Task: estimate the RPBE on r2SCAN geometries result for Cu migration by the interstitial mechanism in NbN (P-6m2) (remark: not checked against measurements).
Answer: activation energy for migration within the (001) plane 3.68 eV, upper bound on the migration barrier for three-dimensional diffusion 4.11 eV and formation energy of the highest transition state for Cu migration, referenced to bulk Cu 10.56 eV